{"compound": "Ti4Zn", "space_group": "I4/mmm, tetragonal", "system": "biaxially strained by -2.4% in the (100) plane", "method": "HSE06", "min. optical phonon freq. at Γ (imag. as negative) [cm⁻¹]": 154.9}
{"compound": "Ge5Se4Te", "space_group": "Immm, orthorhombic", "method": "PET-OMat-S (machine-learned potential)", "cell volume per atom [Å³ per atom]": 24}
{"compound": "Rb2LiIrBr6", "space_group": "P-3m1, trigonal", "system": "biaxially strained by +2.4% in the (11-20) plane", "method": "r2SCAN", "out-of-plane strain normal to (11-20) [%]": -0.809}
{"compound": "Ti2IrSi5", "space_group": "C222, orthorhombic", "system": "fixed Ti2IrAl5 cell", "method": "HISS+SOC", "electronic DOS in a window of about ±0.2 eV centered on the Fermi energy [states/eV per atom]": 0.459}